DFT results

At the WC level, PtRu3Zr2Si3 (Amm2) shows an electronic DOS in a window of about ±0.2 eV centered on the Fermi energy of 0.610 states/eV per atom.
At the DFT (LDA) level, SnWS4 (P2/m) shows an electronic DOS in a window of about ±0.2 eV centered on the Fermi energy of 0.281 states/eV per atom.
According to DFT-r2SCAN, Li3Tl (Fm-3m) (at 3 GPa) has an electronic DOS in a window of about ±0.2 eV centered on the Fermi energy of 0.341 states/eV per atom and a mean Fermi speed of 9.491 10⁵ m/s.
At the DFT-PBEsol level, NbTa3AsSb3 (Cm) shows an electronic DOS in a window of about ±0.2 eV centered on the Fermi energy of 0.239 states/eV per atom.
At the HSE12s level, PtTa (P4/mmm) shows an electronic DOS in a window of about ±0.2 eV centered on the Fermi energy of 0.421 states/eV per atom and a mean Fermi speed of 7.626 10⁵ m/s.
At the DFT-HSE06 level, Au2Nb (P6/mmm) (under 4 GPa) shows an electronic DOS in a window of about ±0.2 eV centered on the Fermi energy of 0.217 states/eV per atom and a mean Fermi speed of 7.686 10⁵ m/s.
At the BEEF-vdW level, Sn3CdSe4 (P4/mmm) ([100], [001] shear strain component = +4.5%) shows an electronic DOS in a window of about ±0.2 eV centered on the Fermi energy of 0.089 states/eV per atom, an energy difference ΔE with respect to the unstrained lattice of 2.915 meV/atom and a τ_shear of 0.748 GPa.
According to DFT-HSE06, MoTiS3Se (Cm) has an electronic DOS in a window of about ±0.2 eV centered on the Fermi energy of 0.427 states/eV per atom.
According to DFT-HSE06, Pd2Ba2SiGe5 (Amm2) ([010], [100] shear strain component = +3.6%) has an electronic DOS in a window of about ±0.2 eV centered on the Fermi energy of 0.305 states/eV per atom and a τ_shear of 0.909 GPa.
According to DFT (LDA), NiPtCuW (I-4m2) has an electronic DOS in a window of about ±0.2 eV centered on the Fermi energy of 0.792 states/eV per atom and a mean Fermi speed of 2.738 10⁵ m/s.
According to DFT-r2SCAN, SnAs (P6_3/mmc) has an electronic DOS in a window of about ±0.2 eV centered on the Fermi energy of 0.242 states/eV per atom, a G_VRH of 45.20 GPa, a Hill-averaged Young's modulus of 111.3 GPa, an elastic modulus C11 of 114.8 GPa, an elastic modulus C12 of 39.61 GPa and an elastic modulus C13 of 36.38 GPa.
According to DFT-PBEsol, RhMo3 (Pm-3n) has an electronic DOS in a window of about ±0.2 eV centered on the Fermi energy of 1.317 states/eV per atom, a G_VRH of 105.7 GPa, a Hill-averaged Young's modulus of 282.4 GPa, an elastic modulus C11 of 520.1 GPa, an elastic modulus C12 of 169.1 GPa and an elastic modulus C44 of 74.38 GPa.
At the mBEEF level, AuHf4SiC2 (P-6m2) shows an electronic DOS in a window of about ±0.2 eV centered on the Fermi energy of 0.446 states/eV per atom.
According to DFT-PBEsol, AlGa2BSb4 (P3m1) (biaxially strained by +1% in the (0001) plane) has an electronic DOS in a window of about ±0.2 eV centered on the Fermi energy of 0.056 states/eV per atom, an energy difference ΔE with respect to the unstrained lattice of 2.071 meV/atom and an avg. in-plane stress (+ = tension) of 1.244 GPa.
At the DFT-r2SCAN level, CrFe2Ni (P4/mmm) (at 2.5 GPa) (remark: doubtful) shows an electronic DOS in a window of about ±0.2 eV centered on the Fermi energy of 0.379 states/eV per atom, a mean Fermi speed of 3.891 10⁵ m/s, a spin polarization ratio near the Fermi energy of -80.67 % and a largest local spin magnetic moment μ_spin of 3.051 Bohr magnetons.
According to revTPSS, Cu2YMg (Fm-3m) (same cell size and shape as MgScCu2) has an electronic DOS in a window of about ±0.2 eV centered on the Fermi energy of 0.760 states/eV per atom and a mean Fermi speed of 4.589 10⁵ m/s.